Computed values

r²SCAN+rVV10 run on ZrAu2AsP in P21/m finished: energy of formation = -0.59 eV/atom
r²SCAN+U+rVV10 run on CoInF7 in P2_1 finished: calculated band gap = 1.80 eV
r2SCAN run on TiNb3Te6 in P6_322 finished: net moment = 0.12 μB/atom
r2SCAN run on Ti4O in Cmce finished: density = 4.79 g/cm³, cohesive energy = 5.52 eV/atom, states at Fermi level = 0.675 per eV per atom
r²SCAN+U run on BaFe2O4 in R-3m finished: energy of formation = -2.07 eV/atom
r2SCAN run on Sr2IrO5 in Pna21 finished: density = 6.83 g/cm³, energy above competing phases = 1 meV/atom, cohesive energy = 5.18 eV/atom
r2SCAN run on InPaO4 in P2_12_12 finished: electronic permittivity by r2SCAN = 4.62
r2SCAN run on PdRuMoO6 in P-1 finished: density = 6.23 g/cm³, energy above competing phases = 68 meV/atom, cohesive energy = 5.05 eV/atom, states at Fermi level = 0.22 per eV per atom
r²SCAN+rVV10 run on PdTa2O7 in C222_1 finished: net moment = 0.00 μB/atom
r2SCAN run on AgGa2ZrO6 in Pc (remark: the magnetic order is undecided) finished: largest atomic moment = 0.15 μB, magnetisation = 0.01 T, size of the spin polarisation at Fermi level = 10 %, lead of parallel spins over the best other order = 0.0 meV per magnetic atom
HSE06 run on Cu3FeIn2Te6 in P-4m2 finished: calculated least direct gap = 1.07 eV
r²SCAN+rVV10 run on Ga8O5(BO4)(BO3)3 in Cm finished: volume = 11.2 Å³/atom
r2SCAN run on AlB in R-3m finished: volume = 10.6 Å³/atom
r²SCAN+rVV10 run on SbI in P21/m, no spin finished: volume = 40.2 Å³/atom
r²SCAN+rVV10 run on MgGaAt5 in P-1 finished: energy of formation = -0.58 eV/atom
r²SCAN+rVV10 run on Au2SbI in P-3m1 finished: net moment = 0.00 μB/atom
r²SCAN+rVV10 run on NiN2O2F4 in C2/m finished: largest atomic moment = 1.65 μB, magnetisation = 0.00 T, lead of parallel spins over the best other order = -70.7 meV per magnetic atom
r2SCAN run on CsBI4 in Pnma, (210) surface plane finished: surface energy = 0.05 J/m2
r²SCAN+rVV10 run on ZrVTe4 in P-1 finished: volume = 28.4 Å³/atom
LDA run on MnTa19Nb4S16 in Pm finished: density = 10.54 g/cm³, energy above competing phases = 67 meV/atom, states at Fermi level = 0.31 per eV per atom
r²SCAN+rVV10 run on ScIn3S6 in R32 finished: calculated least direct gap = 1.37 eV
r²SCAN+U run on NiRh2O4 in I4_1md finished: density = 7.08 g/cm³, energy above competing phases = 50 meV/atom
r2SCAN run on Fe2SnGe in P2_1 finished: volume = 15.4 Å³/atom
HSE06 run on LaMnAsTe in Pmmn finished: calculated least direct gap = 0.85 eV, calculated band gap with spin-orbit coupling = 0.68 eV
r2SCAN run on Fe9Ga7 in Cmmm finished: volume = 12.8 Å³/atom
PBEsol run on Zr8CoNi5Pd3Pb8 in R3m finished: energy of formation = -0.42 eV/atom
r2SCAN run on Ag3RhHfO5 in C2/m, no spin finished: density = 8.00 g/cm³, cohesive energy = 4.87 eV/atom
r²SCAN+rVV10 run on NbF4 in C2/m finished: volume = 11.0 Å³/atom
r2SCAN run on In2C in I4/mmm finished: energy of formation = 0.68 eV/atom
r²SCAN+rVV10 run on WO3(N2O4) in P-42_1m finished: calculated band gap = 0.94 eV
r²SCAN+U run on Cu4OsNb3O12 in R-3 finished: volume = 10.9 Å³/atom
r2SCAN run on VMn3C in P4/mmm, (110) surface finished: work function = 4.29 eV